DFT results

r2SCAN+rVV10 gives the reaction O-H* + HfCp(NMe2)3 → O-Hf(C5H5)(NMe2)2* + HNMe2 (HfCp(NMe2)3 = (cyclopentadienyl)tris(dimethylamido)hafnium) at a full inhibitor layer of trimethoxy(phenyl)silane (bound by SiPh(OMe)3 + H* → SiC8H11O2* + CH4O; 2.1 per nm²) on a-SiO$_{2}$ with an OH site density of 4.1 sites/nm² (1.45 nm² supercell) (remark: an unconfirmed saddle; one patch of a glass that a learned potential made; the slab has a lower form) a reacting H-N distance at the transition state of 1.04 Å, a reacting Hf-O distance at the transition state of 2.97 Å, a reacting O-H distance at the transition state of 1.72 Å and a reacting Hf-N distance at the transition state of 2.28 Å.